Simulation summary

r²SCAN+rVV10 predicts that rutile TiO2 with 2 Sc for Ti and 1 O vacancy in 8 formula units (lowest arrangement found, (110) film at 0% biaxial strain, space group Imm2, the ideal rutile cell's axes a ≤ b) (remark: not checked against measurements; for one orientation of the dopants; undoped rutile TiO2 comes out much too soft; includes local shifts around the defects) has a mean Ti polar displacement ⟨ua⟩ of 0.054 Å, a mean polar off-centring of titanium along the b axis of 0.054 Å, a site-averaged Ti polar displacement δc of 0.000 Å and a polarization estimated from nominal ionic charges of 7.6 μC cm⁻².